ScCrH2 (Pmmm) was studied in DFT (PBEsol) (remark: without LO-TO splitting), where its highest-frequency Γ mode without LO–TO splitting equals 1459 cm-1.
Within DFT (r2SCAN), CuZr2 (I4/mmm) (remark: without LO-TO splitting) is found to have a highest-frequency Γ mode without LO–TO splitting of 219 cm-1.
Within DFT (r2SCAN), a two-dimensional structure of SnSe2 (ε_biax = +2.4% in plane) (remark: without LO-TO splitting) is found to have a highest-frequency Γ mode without LO–TO splitting of 249 cm-1.
Within EAM (force field), rhombohedral MoW6Ta (R-3m, #166) (remark: without LO-TO splitting) is found to have a highest-frequency Γ mode without LO–TO splitting of 229 cm-1.
Within PET-OMAD-S (machine-learned potential), orthorhombic VTi3Si2Ge2 (Pmmm, #47) (P = 4 GPa) (remark: without LO-TO splitting) is found to have a highest-frequency Γ mode without LO–TO splitting of 373 cm-1.
orthorhombic Nb2CN (Pmm2, #25) (ε_biax = +1% in the (100) plane) was studied in DFT (PBE) (remark: without LO-TO splitting), where its highest-frequency Γ mode without LO–TO splitting equals 583 cm-1.
beta-Sn3N4 (P63/m, #176) was studied in SevenNet-l3i5+D3(BJ) (machine-learned potential) (remark: without LO-TO splitting), where its highest-frequency Γ mode without LO–TO splitting equals 730 cm-1.
Within DFT-LDA, a two-dimensional structure of BN (remark: without LO-TO splitting) is found to have a highest-frequency Γ mode without LO–TO splitting of 1389 cm-1.